{"formula": "amorphous InGaZnO4 (cooled at 270 K/ps)", "case": "O atom (of a hydroxyl; neighbours Zn at 1.96 Å (which has 4 O), Zn at 1.99 Å (4 O), Zn at 2.16 Å (5 O); H at 0.990 Å; 0.99 Å from the defect) at an O vacancy holding two H (charge +2; as one H on metal and a hydroxyl; the missing O was bonded to 2 Ga and 1 Zn; nearest metals Ga at 1.8 Å, Zn at 1.9 Å, Ga at 2.4 Å, In at 2.8 Å and Zn at 3.6 Å)", "xc": "LAK ΔSCF on r²SCAN geometries", "remark": "a learned potential made the glass; includes a lasting rearrangement of the glass; without the cell's charged background, about 0.2 eV higher per unit of positive charge", "O 1s core-level binding energy shift relative to the O average in the defect-free film [eV]": 2.14}